Calculated properties

removal of one chlorine atom from an isolated ZrCl2 molecule to leave ZrCl by B2GP-PLYP-D3(BJ)//ωB97X-D3(BJ) (remark: not checked against measurements; a ground state's spin is unsure) => bond dissociation energy at 0 K 5.44 eV
the aqueous cleavage of the Al-O bond of Al(OH)2(H2O)-OSi(OH)3 (a cluster model of a silicate of Al) by H2PO4⁻, 3 further explicit waters, etchant at 1 mol/L, a path on which the metal first binds the new group by r2SCAN-D4/SMD//B3LYP-D4 (remark: this method missed its lab check; in ωB97M-V/SMD it lies below a neighboring minimum, so is no barrier from that side; includes the metal's uptake of water; the metal may hold too few waters; forms with a further bridge, which can be much lower, were left out) => G_rel of the 2nd TS (H transfer, 25 °C, reference: reactants at infinite separation) -42.0 kJ mol⁻¹
gaseous MgO, name: magnesium monoxide by PBE0-D3(BJ)//ωB97X-D3(BJ) (remark: not checked against measurements; not a one-electron transition, so may not be a spectrum's first strong band) => EA_v 1.61 eV
amorphous SiO2 with 4.1 OH per nm², reaction O-H* + HfCp2Me2 → O-Hf(C5H5)2Me* + CH4 (HfCp2Me2 = bis(cyclopentadienyl)dimethylhafnium) at a full inhibitor layer of (dimethylamino)trimethylsilane (bound by SiMe3(NMe2) + H* → SiC3H9* + C2H7N; 2.8 per nm²), less one molecule per cell,, 1.45 nm² cell, gas at 10 Pa by transition-state theory on optB88-vdW//r2SCAN+rVV10 (remark: not checked against measurements; one patch of a glass that a learned potential made; the slab has a lower form; with estimated vibrations) => Arrhenius activation energy of the reaction from the adsorbed state at 250 °C 1.03 eV, log10(k/s⁻¹) from the adsorbed state at 250 °C 1.6, log kb (base 10, backward reaction, s⁻¹) at 250 °C -8.8, 250 °C desorption rate constant of the gaseous product, as log10(k/s⁻¹) 12.5, log10 γ (γ = reaction probability per collision) at 250 °C -7.3
beta-Ga2O3 [C2/m], interstitial O next to interstitial O, charge +2, at a 3-fold site of O, C1 symmetry, local vibrational mode: the highest of 2, shared by the defect's O and O by r2SCAN => modal KE fraction on the other defect O 0.36, KE(O)/KE(mode) for one of the defect's two O atoms 0.31, fraction of the mode's kinetic energy on an O atom 1.41 Å from the defect O (larger fraction of 2 such atoms) 0.18, mode KE fraction on an O neighbour at 1.41 Å from the defect O (lower value of 2 such neighbours) 0.14
isolated system of one neutral rubidium atom and one neutral iridium atom, lowest state found, E_int/Vnn, with Vnn the nuclear repulsion energy by scalar-relativistic r2SCAN (remark: not checked against measurements) => Coulomb screening factor for atoms 0.8 Å apart 0.0119, Coulomb screening factor for atoms 0.9 Å apart 0.00815, Coulomb screening factor for atoms 1 Å apart 0.00557
bare NiAl(110) surface, N atom (bonded to 2 C and Si) of intact adsorbed SiH(NMe2)3, coverage 1.08 × 10¹⁴ cm⁻² by r2SCAN+rVV10 (remark: at best metastable, as a reacted form is lower) => d_N-C 1.45 Å, d_N-Si 1.71 Å, height above the topmost non-hydrogen atom of the adsorbate-free surface 4.8 Å
Cu(100), with half a layer of Cl in fourfold hollows (c(2×2)), 1.01 nm² supercell by r2SCAN+rVV10 => Φ 5.36 eV
gas-phase dissociative electron attachment e⁻ + TaEtCl4 → TaEtCl3 + Cl⁻ by ωB97M-V//ωB97X-D3(BJ) (remark: not checked against measurements) => minimum energy thermochemically required for the reaction at 0 K 0.20 eV
hydroxylated (0001) slab of wurtzite ZnO (bridging OH: 5.6 nm⁻²), surface O atom (bonded to H and Zn, and to Zn of the adsorbate; 0.6 Å above the adsorbate-free surface's top heavy atom) beside the adsorbed product of the step O-H* + ZnEt2 → O-ZnEt* + C2H6, coverage 0.92 × 10¹⁴ cm⁻² by r2SCAN on r2SCAN+rVV10 geometries (remark: the slab has an unscreened polarization field; the product may have lower forms) => atoms-in-molecules (AIM) charge on O in the ground state -1.27 e, atoms-in-molecules (AIM) charge on O with the core vacancy present and its charge counted -0.80 e
gas-phase dissociative electron attachment e⁻ + WF5(OEt) → WF4(OEt) + F⁻ by PBE0-D3(BJ)//ωB97X-D3(BJ) (remark: not checked against measurements) => minimum energy thermochemically required for the reaction at 0 K 1.70 eV
gaseous SnH2(vinyl), name: dihydrido(vinyl)tin by binary-encounter-Bethe (BEB) theory on Hartree-Fock orbitals with an ωB97M-V threshold (remark: not checked against measurements) => total electron ionization cross section at 50 eV 9.75 Å², total electron ionization cross section at 70 eV 9.84 Å², total electron ionization cross section at 100 eV 9.19 Å², total electron ionization cross section at 200 eV 6.88 Å², total electron ionization cross section at 500 eV 3.86 Å², total electron ionization cross section at 1000 eV 2.30 Å²
bare W(110) versus amorphous Si3N4 with 4.3 NH2 and 4.3 NH per nm², initial uptake of tetrakis(dimethylamido)hafnium after the inhibitor isopropanol (100 Pa; a full layer wherever it stays), precursor at 10 Pa by transition-state theory on r2SCAN+rVV10 (no better than guessing on published processes) (remark: this method missed its lab check on sticking probabilities; first steps on ideal surfaces, not a film's selectivity; one patch of a glass that a learned potential made; the slab has a lower form; this approach missed its lab check on selectivity; uptake on Si3N4 is rough; uptake on W(110) may be too low) => log10 of the ratio of the uptake rate on W(110) to that on Si3N4 at 150 °C -16.8, log10 of the ratio of the uptake rate on W(110) to that on Si3N4 at 250 °C -14.0, log10 of the ratio of the uptake rate on W(110) to that on Si3N4 at 350 °C -11.8
initially bare TiN(100) after replacing 8.4 N per nm² with O, 0.71 nm² surface cell by r2SCAN+rVV10 (remark: from a provisional projection) => initial mean ICOHP of intact Ti–N backbonds, surface Ti later bonded to 3 added O -3.70 eV, bond-averaged ICOHP for intact back bonds from surface Ti with 3 added O to neighboring N, after modification -3.98 eV
isolated system of one neutral nitrogen atom and one neutral chromium atom, spin-polarized (unrestricted), lowest state found by scalar-relativistic r2SCAN => difference between the numbers of majority- and minority-spin electrons at 0.35 Å 1, difference between the numbers of majority- and minority-spin electrons at 0.4 Å 1, difference between the numbers of majority- and minority-spin electrons at 0.45 Å 1, difference between the numbers of majority- and minority-spin electrons at 0.5 Å 1, difference between the numbers of majority- and minority-spin electrons at 0.6 Å 3, difference between the numbers of majority- and minority-spin electrons at 0.7 Å 3
gaseous IrF3Cl⁻, anion of: chlorotrifluoroiridium by ωB97M-V//ωB97X-D3(BJ) => ground-state multiplicity 3
distorted cubic TaN(100) without adsorbates, surface Ta atom (bonded to 5 N, and to Xe of the adsorbate; 0.7 Å below the adsorbate-free surface's top heavy atom) beside reacted XeF2 (split into Xe (on Ta) and 2 × F (on Ta)), coverage 0.65 × 10¹⁴ cm⁻² by r2SCAN ΔSCF on r2SCAN+rVV10 geometries (remark: its lab check passed, but had no case like this; the thin slab distorts; the surface is metastable, as it has a lower form; the slab is probably too thin, so it may be 0.4 eV off; other products may be lower) => EB(Ta 4f7/2) − EB(substrate Ta 4f7/2) -0.03 eV, initial-state contribution to the Ta 4f7/2 core-level shift relative to the substrate peak -0.10 eV, relaxation contribution to the Ta 4f7/2 chemical shift with respect to the substrate peak 0.07 eV
HfO2 [P21/c], baddeleyite structure, axes a < b < c, β = 100°, in shear on (110) along [001], other stresses relaxed by r2SCAN (remark: this method missed its lab check; the crystal gives way abruptly) => τ_ideal (true shear stress, first peak) 11.1 GPa
Ru(CH3)Cl(CO)3 on Al-terminated RuAl(100) by rev-vdW-DF2 (remark: this method missed its lab check; some starts fell apart, so it may be short-lived) => reaction energy of formation from solid ruthenium and the gases CH4, H2O, HCl and H2 3.78 eV
H adatom on Rh(111) precovered with 4.0 CO per nm², surface cell area 1.01 nm² by rev-vdW-DF2 (remark: this method missed its lab check on clean surfaces) => E_f [reference species: H2(g)] -0.50 eV, E_ads − E_ads(clean surface), positive if weaker 0.02 eV
gallium(III) nitride [P6_3mc], cleavage fracture on (10-10) planes, B4 structure by r2SCAN (remark: this method missed its lab check; leaves out plastic flow and lattice trapping) => Griffith fracture toughness K_Ic (min. over crack front orientations) 1.06 MPa m^0.5, Griffith fracture toughness K_Ic (max. over crack front orientations) 1.07 MPa m^0.5
amorphous In-Ga-Zn oxide (In:Ga:Zn = 1:1:4), Zn atom (bonded to 4 O; 2.33 Å from the defect) at interstitial H (charge -1; as a hydroxyl; nearest metals Zn at 2.2 Å, Zn at 2.3 Å, In at 2.5 Å, Zn at 2.7 Å and Zn at 2.9 Å) by r2SCAN (remark: not checked against measurements; a learned potential made the glass; metals trap two of the electrons, and in HSE06 such forms are almost never as stable as charge +1; includes a lasting rearrangement of the glass; without the cell's charged background, about 0.2 eV higher per unit of positive charge; with the core hole its sign may differ) => Zn 1s XPS binding energy shift (initial-state approximation) referenced to the mean of all Zn sites in the defect-free film -0.30 eV, Zn 1s binding energy shift in the initial-state approximation, relative to the same atom without the defect -0.11 eV
reaction Ru(C2H5)Cp(CO)2* → Ru(CH3CH)Cp(CO)2* + H* on Ru(0001) precovered with 7.5 H per nm², surface cell area 1.59 nm² by harmonic transition-state theory on RPBE//rev-vdW-DF2 (remark: may be too fast, as any rise to the separated fragments isn't counted) => log10 of the rate constant of the forward reaction in s⁻¹ at 200 °C 10.2, log10 of the rate constant of the forward reaction in s⁻¹ at 300 °C 10.7, log10 of the rate constant of the forward reaction in s⁻¹ at 400 °C 11.1, log10 of the probability of reaction per impinging gas molecule at 300 °C, provided the layer does not block it -8.7
gas-phase reaction MoCl2(OH)3 → MoCl(OH)3 + Cl by r2SCAN-D4//PBE0-D3(BJ) => reaction enthalpy for bond cleavage at 298 K 290.2 kJ mol⁻¹